We ran r²SCAN on cubic Eu$_2$FeH$_6$ [Fm-3m, #225] (biaxially strained by -0.5% in the (001) plane) and found that its atomic volume is 10.6 Å^3/atom.
We ran r²SCAN on orthorhombic ScGe [Pnma, #62] and found that its heat of formation is -0.90 eV/atom.